First-principles data

Ca4Al2Si2O11 (C2/c) | r²SCAN+rVV10 | calculated density: 3.65 g/cm³ | formation energy with respect to competing phases: 28 meV per atom | atomization energy per atom: 6.36 eV/atom
Nb3SiC (Cmcm) | r²SCAN+rVV10 | calculated density: 7.39 g/cm³ | formation energy with respect to competing phases: -2 meV per atom | atomization energy per atom: 7.30 eV/atom | total DOS at the Fermi energy: 0.44 per eV per atom
MnPd2Cu5 (Pbam) | OFR2 | calculated density: 9.72 g/cm³ | total DOS at the Fermi energy: 0.28 per eV per atom
Ti2Bi (I4/mmm), spin polarization neglected | r²SCAN | calculated density: 8.27 g/cm³ | atomization energy per atom: 4.08 eV/atom | total DOS at the Fermi energy: 1.044 per eV per atom
V5Ge3C (P63/mcm) | r²SCAN | calculated density: 7.04 g/cm³ | formation energy with respect to competing phases: 21 meV per atom | atomization energy per atom: 5.20 eV/atom | total DOS at the Fermi energy: 0.60 per eV per atom
Pd5Au3 (Cmmm) | r²SCAN | calculated density: 14.69 g/cm³ | formation energy with respect to competing phases: 10 meV per atom | atomization energy per atom: 3.92 eV/atom | total DOS at the Fermi energy: 1.01 per eV per atom
Mg4Nb2O9 (P-3c1) | r²SCAN+rVV10 | calculated density: 4.43 g/cm³ | formation energy with respect to competing phases: -14 meV per atom | atomization energy per atom: 6.14 eV/atom
chalcopyrite CuGaTe2 (I-42d) | r²SCAN+rVV10 | calculated density: 6.00 g/cm³ | formation energy with respect to competing phases: -33 meV per atom | atomization energy per atom: 3.36 eV/atom [observed: density 5.99 g/cm³ (chalcopyrite), cohesive energy 3.239 eV per atom (heat of atomization)]
HfH2Te (R3m) | r²SCAN+rVV10 | calculated density: 9.36 g/cm³ | formation energy with respect to competing phases: -43 meV per atom | atomization energy per atom: 4.09 eV/atom
Fe3Al (I4/mmm) | r²SCAN | calculated density: 6.66 g/cm³ | formation energy with respect to competing phases: 30 meV per atom | atomization energy per atom: 4.55 eV/atom | total DOS at the Fermi energy: 0.53 per eV per atom [observed: Fe3Al (DO_3, Fm-3m): density 6750 kg/m³, or 6.75 g/cm³]
Mo2Si (P-31m) | r²SCAN | calculated density: 6.92 g/cm³ | formation energy with respect to competing phases: 657 meV per atom | atomization energy per atom: 5.02 eV/atom | total DOS at the Fermi energy: 0.38 per eV per atom
CrUO4 (Pbcn) | r²SCAN | calculated density: 8.04 g/cm³ | formation energy with respect to competing phases: -31 meV per atom | atomization energy per atom: 6.49 eV/atom